compound, space group, case, method, remark, result
Sc₃SbTe₂, "Cmcm, #63", -, r2SCAN+rVV10, -, atomic volume 25.5 Å³/atom
Nb₃Sb₂Te₅, "I4̄3m, #217", "temperature: 600, bands: hse06, carriers: holes, doping: 19", "AMSET without the carriers' screening of phonons (r2SCAN's bands fitted to HSE06's, with spin-orbit coupling)", -, Seebeck coefficient calculated with AMSET at 600 K and a hole concentration of 10¹⁹ cm⁻³ 508 μV K⁻¹; peak thermoelectric power factor (PF) for holes calculated with AMSET at 600 K 75.0 μW/(cm K²); AMSET best-axis power factor S²σ at optimal hole doping at 600 K 75.0 μW/(cm K²); AMSET peak σS² along the most favorable axis divided by σS² along the least favorable axis at equal p-type doping and 600 K 1.0; peak p-type ZT at 600 K with an assumed lattice thermal conductivity 2.18
Tl2Zn3S4, Ibam, (001) surface, r2SCAN+rVV10, may be polar, surface energy per unit area 0.85 J m-2
Ca₂(O₂)F₂, "C2/m, #12", -, r2SCAN+rVV10, -, atomic volume 12.9 Å³/atom
Rb2GaAlSn4, P21, -, DFT-HSE06, -, "computed smallest direct band-gap energy Eg,dir 1.08 eV"
SrCaAuSb, "P4/nmm, #129", (101) surface plane, DFT-r2SCAN, -, E_vac − E_VBM 3.27 eV
rhombohedral barium titanate, -, -, TASK, -, TASK-calculated energy separation between the lowest direct gap and the fundamental gap 0.38 eV
In₅Nb₁₁O₃₀, "R3m, #160", -, "r2SCAN with the gap of HSE06, with independent particles", -, "imaginary part of the film's refractive index at 248 nm 1.32; n (film, λ = 248 nm) 2.87"
CaIrAl, "Pnma, #62", (101) surface plane, DFT-r2SCAN, -, WF 2.82 eV
Mn₂V₃F₁₀, "C2/m, #12", temperature: 300, Boltzmann equation in r2SCAN+U, -, mean relative phonon linewidth at room temperature (r2SCAN+U) 2.4 %; off-diagonal share of the phonon thermal conductivity at room temperature in an r2SCAN+U BTE calculation 8.59 %
Cs6Ta5ReOCl4F30, P1, -, DD-RSH-CAM with spin-orbit coupling, -, offset of the lowest direct gap above the band gap calculated with DD-RSH-CAM 0.00 eV
BaSr₃SnSeS₄, "P1, #1", -, "at 0 K, r2SCAN+rVV10", -, largest component of the clamped Pockels tensor 29.58 pm/V; n³r^S in the optimum orientation 372.3 pm/V; maximum clamped n³r/ε (ε along the applied field) 21.59 pm/V